{"formula": "La2Pd3AgP4", "sg": "P-4m2, #115", "case": "substitutional arsenic on the phosphorus site (site 3 of 3), doped with 25% arsenic", "xc": "r2SCAN", "D(E) averaged from about 0.4 eV below to about 0.4 eV above EF [states/eV per atom]": 0.331}
{"formula": "Zr2TaSe4STe", "sg": "Cm, #8", "xc": "rev-vdW-DF2", "D(E) averaged from about 0.4 eV below to about 0.4 eV above EF [states/eV per atom]": 0.402}